First-principles data

compound	symmetry	system	theory	remark	result
Rb3AgTe	P63/m, hexagonal	-	DFT-HSE06	doubtful	density of states within about 0.2 eV of the Fermi level 0.406 states/eV per atom
MgSc3O	Pm-3m	+3% shear strain between [110] and [001]	r2SCAN-L	-	density of states within about 0.2 eV of the Fermi level 0.547 states/eV per atom; energy relative to the unstrained cell 3.994 meV/atom; shear stress 2.351 GPa